ZnGa8Al2 [P4/mmm] | r2SCAN meta-GGA | bare plasma frequency ω<sub>pl</sub> 8.77 eV | root-mean-square Fermi velocity 12.1 ×10⁵ m/s | λ × ρ<sub>0</sub> 8.21 ×10⁻¹⁶ Ω m² | lowest Drude plasma frequency 7.90 eV | maximum plasma frequency 9.17 eV | resistivity–mean free path product along the best axis 7.61 ×10⁻¹⁶ Ω m²
tetragonal Ba<sub>2</sub>PdPt<sub>4</sub>Sb<sub>3</sub> [P-4m2] | r2SCAN meta-GGA | bare plasma frequency ω<sub>pl</sub> 3.82 eV | root-mean-square Fermi velocity 5.14 ×10⁵ m/s | λ × ρ<sub>0</sub> 17.9 ×10⁻¹⁶ Ω m² | lowest Drude plasma frequency 2.90 eV | maximum plasma frequency 4.21 eV | resistivity–mean free path product along the best axis 15.0 ×10⁻¹⁶ Ω m²
rhombohedral Hf<sub>3</sub>Rh<sub>4</sub>Ag [R-3m] | r2SCAN meta-GGA | bare plasma frequency ω<sub>pl</sub> 3.99 eV | root-mean-square Fermi velocity 3.85 ×10⁵ m/s | λ × ρ<sub>0</sub> 13.4 ×10⁻¹⁶ Ω m² | lowest Drude plasma frequency 3.63 eV | maximum plasma frequency 4.16 eV | resistivity–mean free path product along the best axis 12.6 ×10⁻¹⁶ Ω m²
cubic Y<sub>2</sub>RhPt [Fm-3m] | r2SCAN meta-GGA | bare plasma frequency ω<sub>pl</sub> 6.35 eV | root-mean-square Fermi velocity 8.52 ×10⁵ m/s | λ × ρ<sub>0</sub> 10.5 ×10⁻¹⁶ Ω m²
monoclinic CaY<sub>3</sub>Mg<sub>6</sub> [P2<sub>1</sub>/m] | r2SCAN meta-GGA | bare plasma frequency ω<sub>pl</sub> 2.30 eV | root-mean-square Fermi velocity 2.93 ×10⁵ m/s | λ × ρ<sub>0</sub> 29.9 ×10⁻¹⁶ Ω m² | lowest Drude plasma frequency 1.99 eV | maximum plasma frequency 2.64 eV | resistivity–mean free path product along the best axis 24.0 ×10⁻¹⁶ Ω m²
Ba8PdPtAg2 [P2/m] | r2SCAN meta-GGA | bare plasma frequency ω<sub>pl</sub> 1.95 eV | root-mean-square Fermi velocity 3.37 ×10⁵ m/s | λ × ρ<sub>0</sub> 45.6 ×10⁻¹⁶ Ω m² | lowest Drude plasma frequency 1.72 eV | maximum plasma frequency 2.16 eV | resistivity–mean free path product along the best axis 37.4 ×10⁻¹⁶ Ω m²
Ta2MoCo9 [P4/mmm] | r2SCAN meta-GGA | bare plasma frequency ω<sub>pl</sub> 3.41 eV | root-mean-square Fermi velocity 3.24 ×10⁵ m/s | λ × ρ<sub>0</sub> 16.4 ×10⁻¹⁶ Ω m² | lowest Drude plasma frequency 3.00 eV | maximum plasma frequency 3.60 eV | resistivity–mean free path product along the best axis 14.4 ×10⁻¹⁶ Ω m²
monoclinic Ba<sub>2</sub>GeBiAs [P2<sub>1</sub>/m] | r²SCAN+rVV10 | bare plasma frequency ω<sub>pl</sub> 1.06 eV | root-mean-square Fermi velocity 3.58 ×10⁵ m/s | λ × ρ<sub>0</sub> 163 ×10⁻¹⁶ Ω m² | lowest Drude plasma frequency 0.76 eV | maximum plasma frequency 1.46 eV | resistivity–mean free path product along the best axis 94.1 ×10⁻¹⁶ Ω m²